Simulation summary

optB86b-vdW gives InI (space group #63) a net magnetic moment μ of 0.00 μ_B/atom.
r²SCAN gives Y12Hf15N28 (space group #148) a formation energy per atom of -1.96 eV atom⁻¹.
HSE06 predicts that DyTaO4 (space group C2/c) (remark: 4f levels left out) has a calculated energy gap of 5.74 eV.
r²SCAN predicts that Mo8Ge8Si7As (space group #107) has a calculated density of 7.81 g/cm^3, a cohesive energy (E_coh) of 4.89 eV atom⁻¹ and a density of states at the Fermi level of 0.188 per eV per atom.
r²SCAN gives MgZr2TiN4 (space group P42/mmc) a V/N of 11.0 Å³ per atom.
r²SCAN+rVV10 gives ordered Ga0.25Al0.75Sb0.75As0.25 (space group #31) a bulk modulus of 61 GPa.
r²SCAN+rVV10 gives the neutral tellurium vacancy in Ba4Bi2Te (space group #122) (in the tellurium-rich limit) a defect formation enthalpy ΔHf of 4.66 eV.
r²SCAN+rVV10 predicts that CsHf4Nb4Si8Sb4Te4 (space group #65) has a V/N of 22.4 Å³ per atom.